Crystal & Space group & Theory & Atomic volume [A^3/atom] \\
\hline
Tl2WO6 & P321 & r²SCAN+U & 13.3 \\
GaInPtYb & Pnma, no. 62 & DFT-r2SCAN & 20.3 \\
LuTa2C3 & Immm & DFT-r2SCAN & 11.9 \\
Pb₂SbF₇ & Cmc2₁, no. 36 & DFT-r2SCAN & 16.1 \\